First-principles data

| formula | case | theory | remark | binding energy to a neighboring Ru vacancy (positive = attractive) [eV] |
|---|---|---|---|---|
| Mg substituted at the Ru position in non-crystalline Ru50Ti50 | sample mean, one value per site | PBEsol on r2SCAN geometries | not checked against measurements; a learned potential made the glass; sites were chosen for an easy hop of the host's atom | -0.12 |